Nb5CN4 in R-3m
functional: PBEsol
heat of formation: -1.1 eV atom⁻¹

Mn3CoNi8 in Pmmm, No. 47
functional: PBE
remark: doubtful: it includes the strain energy of another functional's geometry
heat of formation: -0.1 eV atom⁻¹

ordered AgAl0.5Ga0.5Se2 in I-4, No. 82
functional: LDA
heat of formation: -0.5 eV atom⁻¹

ordered InSe0.625S0.375 in P3m1, No. 156
functional: PBE+D3(BJ)
heat of formation: -0.5 eV atom⁻¹